According to r2SCAN+rVV10, carbon adsorbed on Pt(111) at a coverage of 0.25 monolayer (remark: the program warned about an electronic state; the added element's arrangement is assumed) has a d-band centre of top-layer Pt relative to the Fermi level of -2.78 eV.